{"formula": "orthorhombic SrCuScS3", "sg": "Cmcm, No. 63", "xc": "r²SCAN", "mean phonon frequency (Sr) [cm-1]": 106, "mean phonon frequency (Cu) [cm-1]": 130, "mean phonon frequency (Sc) [cm-1]": 199, "mean phonon frequency (S) [cm-1]": 240}
{"formula": "monoclinic RbAu(IO3)4", "sg": "C2, No. 5", "xc": "r²SCAN", "mean phonon frequency (Rb) [cm-1]": 80, "mean phonon frequency (Au) [cm-1]": 150, "mean phonon frequency (I) [cm-1]": 187, "mean phonon frequency (O) [cm-1]": 413}
{"formula": "monoclinic LiSbS2", "sg": "C2/c, No. 15", "xc": "r²SCAN", "mean phonon frequency (Li) [cm-1]": 171, "mean phonon frequency (Sb) [cm-1]": 110, "mean phonon frequency (S) [cm-1]": 190}
{"formula": "monoclinic TaMo2O8", "sg": "Cm, No. 8", "xc": "r2SCAN+U", "mean phonon frequency (Ta) [cm-1]": 180, "mean phonon frequency (Mo) [cm-1]": 290, "mean phonon frequency (O) [cm-1]": 435}
{"formula": "Sr2InRuO6", "sg": "P21/c", "xc": "r²SCAN", "mean phonon frequency (Sr) [cm-1]": 132, "mean phonon frequency (In) [cm-1]": 184, "mean phonon frequency (Ru) [cm-1]": 268, "mean phonon frequency (O) [cm-1]": 390}
{"formula": "orthorhombic BaSrMgTe3", "sg": "Pnma, No. 62", "xc": "r2SCAN+rVV10", "mean phonon frequency (Ba) [cm-1]": 80, "mean phonon frequency (Sr) [cm-1]": 92, "mean phonon frequency (Mg) [cm-1]": 229, "mean phonon frequency (Te) [cm-1]": 88}
{"formula": "orthorhombic CuAsTe3", "sg": "Cmc2_1, No. 36", "xc": "r2SCAN+rVV10", "mean phonon frequency [cm-1]": 108, "Debye temperature of the mean phonon frequency [K]": 208, "widest phonon gap [cm-1]": 0, "zero point energy [meV/atom]": 20.2, "isochoric specific heat at 298 K [J/(g K)]": 0.233}
{"formula": "LiRhO2", "sg": "Fd-3m", "xc": "r²SCAN", "mean phonon frequency (Li) [cm-1]": 260, "mean phonon frequency (Rh) [cm-1]": 256, "mean phonon frequency (O) [cm-1]": 448}
{"formula": "hexagonal LiHoGe", "sg": "P-62m, No. 189", "xc": "r²SCAN", "mean phonon frequency (Li) [cm-1]": 361, "mean phonon frequency (Ho) [cm-1]": 97, "mean phonon frequency (Ge) [cm-1]": 149}
{"formula": "monoclinic Hf2Te", "sg": "C2/m, No. 12", "xc": "r²SCAN", "mean phonon frequency (Hf) [cm-1]": 112, "mean phonon frequency (Te) [cm-1]": 126}
{"formula": "monoclinic K3Gd(BH4)6", "sg": "P2_1/c, No. 14", "xc": "r²SCAN", "mean phonon frequency (K) [cm-1]": 88, "mean phonon frequency (Gd) [cm-1]": 99, "mean phonon frequency (B) [cm-1]": 563, "mean phonon frequency (H) [cm-1]": 1301}
{"formula": "full-Heusler Sr2AuBi", "xc": "r2SCAN+rVV10", "mean phonon frequency (Sr) [cm-1]": 99, "mean phonon frequency (Au) [cm-1]": 33, "mean phonon frequency (Bi) [cm-1]": 70}
{"formula": "monoclinic Sr2Cu(BO3)2", "sg": "C2/m, No. 12", "xc": "r²SCAN", "mean phonon frequency (Sr) [cm-1]": 137, "mean phonon frequency (Cu) [cm-1]": 218, "mean phonon frequency (B) [cm-1]": 892, "mean phonon frequency (O) [cm-1]": 470}
{"formula": "trigonal Rb6O2Se", "sg": "P31m, No. 157", "xc": "r2SCAN+rVV10", "mean phonon frequency (Rb) [cm-1]": 81, "mean phonon frequency (O) [cm-1]": 230, "mean phonon frequency (Se) [cm-1]": 91}
{"formula": "tetragonal KReF8", "sg": "P4/nmm, No. 129", "xc": "r²SCAN", "mean phonon frequency (K) [cm-1]": 92, "mean phonon frequency (Re) [cm-1]": 217, "mean phonon frequency (F) [cm-1]": 360}
{"formula": "Cs2NiF6", "sg": "Fm-3m", "xc": "r2SCAN+U", "mean phonon frequency (Cs) [cm-1]": 63, "mean phonon frequency (Ni) [cm-1]": 393, "mean phonon frequency (F) [cm-1]": 310}